First-principles data

When Pd3In2S2 in R-3m is calculated with PBEsol, the mean atomic volume is 18.4 Å3/atom.

We ran r²SCAN on AlGa₃N₃Sb in Cm and found that its calculated band gap is 0.00 eV.

When YbPdAu4 in F-43m is calculated with HSE06, the mean atomic volume is 19.6 Å3/atom.

We ran r²SCAN on Ga₃AsSb₂ in P3m1 (at a pressure of 4 GPa) and found that its unit-cell edge length a is 4.148 Å, its cell length c is 10.17 Å, its density ρ is 5.784 g/cc, its ⟨dNN⟩ is 2.504 Å, its minimum first-shell distance around As is 2.414 Å and its longest As–X distance (X = first-shell neighbor) is 2.500 Å.

When In₆As₅N in P31m (biaxial ε∥ = +1%, (10-10) plane) is calculated with PBEsol, the minimum optical phonon frequency ω_min at the Γ point (imaginary modes negative) is 42.73 cm^-1.

We ran r²SCAN on In₄SnO₈ in C2/m and found that its direction-averaged optical dielectric constant is 4.043 and its mean long-wavelength refractive index is 2.011.

We ran AM05 on Nb₂Ni in Fmmm and found that its calculated band gap is 0.00 eV.

We ran r²SCAN on Sc3Ru2Rh in P-3m1 (remark: doubtful: it includes the strain energy of another functional's geometry) and found that its formation energy is -0.77 eV atom⁻¹.

We ran SevenNet-l3i5 (machine-learned potential) on CuPtAgAl in F-43m and found that its mean atomic volume is 14.9 Å3/atom.

When AlIn₃Te₈ in C2/m (constrained to the AlIn₃Se₈ lattice) is calculated with r2SCAN+D3(BJ), the average DOS within approximately ±0.4 eV of the Fermi level is 0.478 states/eV per atom.

When KInS in P2₁/m is calculated with PET-OMat-S+D3(BJ) (machine-learned potential) (remark: without LO-TO splitting), the highest optical phonon frequency at Γ is 219 cm^-1.

When Au₃Cu in I4/mmm (biaxial ε∥ = +1.2%, (100) plane) is calculated with EAM (force field), the strain energy is 0.578 meV atom⁻¹ and the mean in-plane stress (negative in compression) is 0.491 GPa.